Q: What does r2SCAN+rVV10 give for the reaction As-Se + NH3 → As-NH2 + H-Se of one molecule with one As-Se bond in As2Se3 glass (at one 2.42 Å bond picked as typical, with the attacked As bonded to 3 Se, and the leaving Se to 2 As at an angle of 100° to the bond, in the product) (remark: a learned potential made the glass)?
A: The Bader atomic charge Q of the attacked arsenic centre is 0.87 e, the QTAIM charge of the leaving Se atom is -0.15 e, the net atomic charge of the molecule's N from Bader analysis is -1.29 e and the Bader charge of the transferred hydrogen is 0.00 e.